Calculated properties

At the HSE06-D3(BJ) on r2SCAN+rVV10 geometries level, an antiparallel bilayer of PtSe2 on ZrS2 in AbC BaC stacking (sites lettered from the bottom, anions in capitals, strained to a common lattice) (remark: not checked against measurements) shows an electrostatic potential offset between vacuum plateaus (top minus bottom) of -101.0 mV.
According to B3LYP-D4/C-PCM, the first intermediate in the aqueous cleavage of the Si-Si bond of SiH2(SiH3)-SiH3 (a cluster model of silicon) by HO2⁻ (keeping its O-O bond) (3 further explicit waters, etchant at 1 mol/L, associative path; at this point: adduct) has a silicon–silicon separation along the bond to the leaving group of 2.357 Å, an interatomic distance between Si and O in the new bond of 1.985 Å and an angle between the newly bound group and the leaving group at the reaction center of 86 degrees.
At the LAK on r2SCAN geometries level, an O atom (bonded to 3 In and 1 Zn; 3.38 Å from the defect) at an O vacancy holding two H (charge +2; as one H on metal and a hydroxyl; the missing O was bonded to 1 In, 1 Ga and 2 Zn; nearest metals Ga at 1.8 Å, Zn at 2.1 Å, In at 2.5 Å, Zn at 2.9 Å and Zn at 3.5 Å) in amorphous In-Ga-Zn-O (In:Ga:Zn = 4:2:3) (remark: such values missed their lab check; a learned potential made the glass) shows a ¹⁷O quadrupole coupling constant (C_Q) of 2.26 MHz.
According to DD-PBE0, the O-site F dopant in a-InGaZnO4 (at an O site originally bonded to Ga at 1.88 Å, Zn at 2.06 Å, Ga at 2.15 Å, In at 2.18 Å, Fermi level at the conduction band minimum, against ½F2 and ½O2) (remark: a learned potential made the glass; not checked against measurements; one site in one model; may include the glass's own relaxation) has an energy of formation for charge state +1 of -1.01 eV and an energy of formation for charge state -1 of 0.42 eV.